Calculated properties

With PBEsol at r²SCAN's lattice, we obtain for W on Hf's site next to interstitial H in HfZrO4 [Pc] (polar orthorhombic phase, Hf and Zr in alternate (001) planes, charge -1, C1 symmetry, local vibrational mode: the 3rd highest of 3) a harmonic wavenumber of 871 cm-1.
Calculations on the reaction Cu(hfac)(vtms)* → Cu(hfac)* + vtms* on Al-terminated θ-CuAl2(001) precovered with 21.9 Cu per nm² (1.83 nm² cell, hfac: hexafluoroacetylacetonate, vtms: vinyltrimethylsilane, SiC5H12) with harmonic transition-state theory on rev-vdW-DF2 (remark: this method missed its lab check on clean surfaces' barriers; the surface itself rearranges; counts from the reactant's rearranged layer; the layer is metastable; may be too fast, as any rise to the separated fragments isn't counted) yield a log10 of the reaction probability per collision from the gas (300 °C) of 0.0.
With PBEsol, we obtain for titanium at the coincidence-lattice interface between the (001) faces of W and TiN (0.80 nm² of interface per solute atom, surface cell ratio 8:9, relative rotation 45°, residual TiN strain -0.2% / -0.2%) (remark: the same calculation in r2SCAN missed its lab check; an idealized interface, with no sites tried inside the TiN) a Rice-Wang change in the work of separation per solute atom (negative if embrittling) (solute on the W fracture surface) of -0.57 eV.
With r2SCAN, we obtain for a Ba_Y center in Al3YN4 [Cm] (chemically ordered alloy) a distance from the Ba atom to its nearest neighbour, N (charge 0) of 2.30 Å and a displacement of the Ba atom from the lattice site (charge 0) of 0.31 Å.